Calculated properties

the reaction AlH(CH3)2Cl* + RhCl2* → Al(CH3)2Cl* + RhHCl2* on Al/Rh-terminated RhAl(110) was studied in harmonic transition-state theory on RPBE//rev-vdW-DF2 (remark: a bond is so stretched that an adsorbate may be little more than its pieces; close to its periodic image, so may depend on the cell's size; only an estimate, as no saddle converged; further bonds break past the saddle), where its log10 of the forward rate coefficient in s⁻¹ per surface site at 200 °C, for unit coverages of the reactants equals 3.1, its log10 of the forward rate coefficient in s⁻¹ per surface site at 300 °C, for unit coverages of the reactants equals 4.8 and its log10 of the forward rate coefficient in s⁻¹ per surface site at 400 °C, for unit coverages of the reactants equals 6.1.